| Crystal | Case | Theory | Remark | ¹⁷O quadrupolar coupling constant C_Q [MHz] |
|---|---|---|---|---|
| amorphous InGaZnO4 | O atom (bonded to 2 In and 2 Zn; 3.78 Å from the defect) at interstitial H (charge -1; as H on metal; nearest metals Ga at 1.6 Å, Zn at 1.8 Å, Zn at 2.9 Å, Zn at 3.2 Å and Zn at 3.3 Å) | HSE06 on r²SCAN geometries | such values missed their lab check; a learned potential made the glass; the structure isn't a minimum in HSE06; usually not the lowest form at this charge; the sign means little, as η is near 1 | 2.03 |